DFT results

HSE06+SOC run on Sr2Ge3O8 (#12), holes finished: S at carrier concentration 1e+18 cm⁻³ and T = 900 K = 838 μV K⁻¹, S at carrier concentration 1e+19 cm⁻³ and T = 900 K = 639 μV K⁻¹, S at carrier concentration 1e+20 cm⁻³ and T = 900 K = 441 μV K⁻¹, S at carrier concentration 1e+21 cm⁻³ and T = 900 K = 242 μV K⁻¹
HSE06+SOC run on ScTaIr2Sb2 (#31), holes finished: S at carrier concentration 1e+18 cm⁻³ and T = 900 K = 606 μV K⁻¹, S at carrier concentration 1e+19 cm⁻³ and T = 900 K = 418 μV K⁻¹, S at carrier concentration 1e+20 cm⁻³ and T = 900 K = 226 μV K⁻¹, S at carrier concentration 1e+21 cm⁻³ and T = 900 K = 88 μV K⁻¹
r2SCAN+U and HSE06 run on LaMgFeSnO6 (#7) finished: second-order elastic constant C46 = 1.7 GPa
r²SCAN run on Nb3Te (Pm-3n), at 600 K finished: cubic force at classical thermal amplitudes (% of harmonic) = 17, 100 × τ_4ph⁻¹/τ_total⁻¹ for heat-carrying modes = 18, percentage of κ_lat carried by phonon coherences = 4
r²SCAN run on Sm3MnAlS7 (#173) (remark: 4f levels left out) finished: calculated minimum direct band gap = 1.96 eV
r²SCAN run on Mg2ZnO3 (#9), at 600 K finished: κ_lat (a axis) = 13 W m-1 K-1, lattice thermal conductivity along the b axis = 11 W m-1 K-1, c-axis lattice thermal conductivity = 14 W m-1 K-1
r²SCAN run on Ga2Al2GeO8 (#12), at 600 K finished: median group velocity vg of the heat carriers in the direction of maximum thermal conductivity = 3.3 km/s, median phonon scattering time for heat-carrying modes in the direction of best heat conduction = 2.7 ps
r²SCAN run on Ba2ReO5 (Pnma) finished: average on-site force constant of Ba = 92 N/m, average on-site force constant of Re = 657 N/m, average on-site force constant of O = 180 N/m
r2SCAN+SOC run on Sr-åkermanite (strontium magnesium disilicate), electrons finished: S at carrier concentration 1e+18 cm⁻³ and T = 900 K = -537 μV K⁻¹, S at carrier concentration 1e+19 cm⁻³ and T = 900 K = -341 μV K⁻¹, S at carrier concentration 1e+20 cm⁻³ and T = 900 K = -159 μV K⁻¹
r2SCAN+U run on NiRhTeO6 (#102) finished: rms thermal displacement of O atoms parallel to c at 298 K = 0.062 Å, rms displacement of O perpendicular to c at 298 K = 0.076 Å
r²SCAN run on Chevrel phase CeMo6S8, at 600 K (remark: metallic, and in good metals electrons carry most of the heat; the lattice part leaves out scattering by electrons, so may be too high) finished: κ_lat (a axis) = 1.5 W m-1 K-1, lattice thermal conductivity along the b axis = 1.5 W m-1 K-1, c-axis lattice thermal conductivity = 2.1 W m-1 K-1
r²SCAN run on Ba2ZnS2F2 (P-4m2) finished: square root of the per-axis mean-square displacement (MSD) of Ba at 0 K = 0.038 Å, square root of the per-axis mean-square displacement (MSD) of Zn at 0 K = 0.048 Å, square root of the per-axis mean-square displacement (MSD) of S at 0 K = 0.054 Å, square root of the per-axis mean-square displacement (MSD) of F at 0 K = 0.064 Å